Calculated properties

SrMo3O6(PO4)2 (space group P21/m, No. 11) was studied in r²SCAN+U and HSE06, where its high-frequency dielectric constant equals 3.53, its ionic permittivity equals 7.16, its refractive index equals 1.88, its Δn equals 0.209, its sub-gap reflectivity R equals 0.093 and its αe equals 28.9 Å³ per formula unit.